According to r2SCAN meta-GGA, Tb12Re5C15 (P-62m) has a N(E_F) including spin-orbit coupling of 0.27 per eV per atom.
At the r2SCAN meta-GGA level, Ir2ZrMg2 (Cmmm, no. 65) shows a spectral width of the indefinite-permittivity range of 0.09 eV and an average interband ε₂ between 800 and 2500 nm of 26.
At the r2SCAN + spin-orbit coupling level, beta-Rb2CO3 shows a spin splitting of the valence band of 0.00 meV, a coefficient α of the SOC-induced valence-band spin splitting of 0.00 eV Å, a spin splitting Δ_CB of 0.00 meV and a coefficient α of the linear-in-k spin splitting in the conduction band of 0.00 eV Å.
At the r2SCAN meta-GGA level, La2Ni3AuSb4 (P-4m2) shows a La 5d PDOS per atom integrated over occupied states of 2.3, a mean energy of the filled lanthanum 5d states measured from the Fermi level of -2.91 eV, a La 4f PDOS per atom integrated over occupied states of 0.2, a mean energy of the filled lanthanum 4f states measured from the Fermi level of -1.74 eV, a Ni 3d PDOS per atom integrated over occupied states of 9.0 and a mean energy of the filled nickel 3d states measured from the Fermi level of -1.92 eV.
At the r2SCAN meta-GGA level, PdAcSbH (P3m1, no. 156) shows a spectral position of the reflectivity minimum of 620 nm and a reflectance at the dip minimum of 16 %.
At the r2SCAN+rVV10 level, RbBiSnBr6 (P312) shows a m* of holes parallel to the (001) plane of 5.9 m_0 and a hole eff. mass (c direction) of 3.4 m_0.
At the r2SCAN+U level, CaFe3Ti4O12 (Im-3) shows a highest ν_NQR(Ti) of 0.419 MHz, an electric field gradient (EFG) V_zz at oxygen nuclei of -1.30 ×10²¹ V/m², an asymmetry parameter of the electric field gradient at O of 0.21, a magnitude of the O quadrupole coupling constant of 0.806 MHz and a highest ν_NQR(O) of 0.240 MHz.
At the HSE06 hybrid DFT level, FeMgTlCl5 (C2/c, no. 15) shows a calculated smallest direct band-gap energy E_g,dir of 3.65 eV and a calculated E_g^SOC of 3.64 eV.
According to r2SCAN+rVV10, Pa2ScNa3Te6 (C2/m, no. 12) has a largest spin magnetic moment in an atom-centered sphere of 1.38 μ_B.
At the r2SCAN meta-GGA level, Th3CeN4 (Cmmm, no. 65) shows a plasma frequency of 4.21 eV, a root-mean-square Fermi velocity of 4.87 ×10⁵ m/s, a ρ_0 × λ of 15.4 ×10⁻¹⁶ Ω m², a lowest plasma frequency ω_p of 4.09 eV, a largest principal plasma frequency of 4.29 eV and a ρ × λ (best axis) of 14.7 ×10⁻¹⁶ Ω m².
At the r2SCAN meta-GGA level, MnMo2V6 (C2/m, no. 12) shows a Bader volume averaged over V sites of 11.8 Å3, a Bader volume averaged over Mo sites of 18.3 Å3 and a Bader volume averaged over Mn sites of 14.1 Å3.
At the r2SCAN meta-GGA level, Sc4CSeS2 (P2/m, no. 10) shows a shear modulus of 76.5 GPa, a Young's modulus of 186 GPa, a Poisson ratio (ν) of 0.22, a volumetric mass density of 4.04 g/cm3, a bulk modulus B of 109 GPa and a universal anisotropy factor A_U of 0.16.